Calculations on the band of the wag of GeH2 bonded to two Ge (one mode per cell) at the reacting site after the step Ge2H6(g) → Ge2H5* + H* (at the two atoms of one dimer (bare Ge and bare Ge)) on silicon (001) (clean, 2x1 reconstruction) (cell covering 2.4 square nanometres) with r2SCAN+rVV10 (remark: the product may have lower forms) yield a harmonic wavenumber of 575 cm-1 and a harmonic wavenumber with D in place of H of 415 cm-1.
With rev-vdW-DF2, we obtain for the band of the O-H stretch of OH bonded to Ga and In (one mode per cell) at the reacting site before the step O-HfCl3* + H2O → O-HfCl2(OH)* + HCl (earlier: HfCl4 binds at O-H and loses Cl as HCl) on amorphous InGaZnO4 with 6.9 OH/nm² (cell covering 1.2 square nanometres) (remark: such values missed their lab check in r2SCAN+rVV10; one small patch, and a learned potential made the glass; other bonds also changed, which the equation doesn't show) a harmonic wavenumber of 3629 cm-1.
Calculations on the band of the O-H stretch of weakly hydrogen-bonded OH bonded to Hf and Si (one mode per cell) at the reacting site after the step Si-O-H* + HfCl4 → Si-O-HfCl3* + HCl (earlier: SiCl4 binds at O-H and loses Cl as HCl, then H2O replaces the grafted group's Cl with OH, releasing HCl (three times)) on Q³ α-cristobalite SiO2(101) surface (4.9 SiOH nm⁻²) (cell covering 1.6 square nanometres) with DFT-PBEsol (remark: such values missed their lab check in r2SCAN+rVV10; the product may have lower forms) yield a harmonic wavenumber of 3437 cm-1.
With DFT-r2SCAN, we obtain for a defect pair of B replacing Ga and a vacant Ga site in GaN (gallium nitride) (charge -1, C1 symmetry, local vibrational mode: the 2nd highest of 6 found about its light atoms) (remark: may lie within the host's longitudinal optical band) a harmonic wavenumber of 762 cm-1.
Calculations on a defect pair of C replacing P and O replacing P in InP (indium phosphide) (charge 0, Cs symmetry, local vibrational mode: the 3rd highest of 6, mainly a stretch of In-C) with PBEsol at r2SCAN's lattice (remark: the structure may be metastable in r2SCAN) yield a harmonic wavenumber (64-site cell, one k-point) of 475 cm-1.
Calculations on the band of the wag of NH2 bonded to Hf (mixed with the torsion of NH2 bonded to Hf; 3 modes per cell) at the reacting site after the step N-HfCl(NH2)2* + NH3 → N-Hf(NH2)3* + HCl (earlier: HfCl4 binds at N-H and loses Cl as HCl, then NH3 replaces the grafted group's Cl with NH2, releasing HCl (twice)) on (0001)-oriented β-Si3N4 with 6.0 NH2 and 6.0 NH surface species per nm² (cell covering 1.5 square nanometres) with DFT-PBEsol (remark: such values missed their lab check in r2SCAN+rVV10; the product may have lower forms; less sure, as it couples to atoms that were held) yield a harmonic wavenumber (intensity-weighted mean) of 452 cm-1.
With DFT-r2SCAN, we obtain for a defect pair of Si replacing In and a vacant Ga site in CuAu-type InGaAs2 (In and Ga in alternate (001) planes (the real alloy is mostly random), charge -2, C1 symmetry, local vibrational mode: the 2nd highest of 3) a harmonic wavenumber of 339 cm-1, a harmonic wavenumber (64-site cell, one k-point) of 347 cm-1 and a harmonic wavenumber (³⁰Si in place of ²⁸Si at the defect's Si) of 330 cm-1.
Calculations on the band of the bend of OH bonded to two Hf (the 2nd highest in wavenumber of 6 such; one mode per cell) at the reacting site before the step O-H* + O-HfCl3* → (O)2HfCl2* + HCl (earlier: HfCl4 binds at O-H and loses Cl as HCl) on amorphous HfO2 with 6.7 OH per nm² (1.2 nm² cell) with rev-vdW-DF2 (remark: such values missed their lab check in r2SCAN+rVV10; one small patch, and a learned potential made the glass) yield a harmonic wavenumber of 905 cm-1.
Calculations on the band of the symmetric Ru-O stretch of O bonded to three Ru (the lower in wavenumber of 2 such; one mode per cell) at the reacting site after the step RuO4 → RuO3* + O* on pristine Ru(0001) (cell covering 1.0 square nanometres) with r2SCAN+rVV10 (remark: such values missed their lab check in r2SCAN+rVV10; the product may have lower forms) yield a harmonic wavenumber of 523 cm-1.
Calculations on a gain peak (mostly the symmetric C-H stretch of CH3 bonded to N) in the infrared difference spectrum (after less before, reacting groups only, field normal to the surface, 20 cm-1 line width) of the step O-H* + Hf(NMe2)4 → O-Hf(NMe2)3* + HNMe2 on 4H-SiC(0001), with one OH on each top Si atom (1.0 nm² cell) with r2SCAN+rVV10 (remark: an idealized termination; the product may have lower forms) yield a harmonic wavenumber of 2933 cm-1.
Calculations on C on O's site next to La on Zr's site in HfZrO4 [Pc] (polar orthorhombic phase, Hf and Zr in alternate (001) planes, charge +1, at a 4-fold site of O, C1 symmetry, local vibrational mode: the only one) with HSE06 at r2SCAN's lattice (remark: its lab check passed, but had no case like this; the structure may be metastable in r2SCAN) yield a harmonic wavenumber of 911 cm-1.
Calculations on the band of the S-H stretch of weakly hydrogen-bonded SH2 bonded to Zn (the lower in wavenumber of 2 such; one mode per cell) at the reacting site after the step S-H* + MoO2Cl2 → S-MoO2Cl* + HCl on zinc-blende ZnS(110), with one H2S for each top Zn, a third of them split into SH and H (1.2 nm² cell) with DFT-PBEsol (remark: the product may have lower forms) yield a harmonic wavenumber of 2138 cm-1.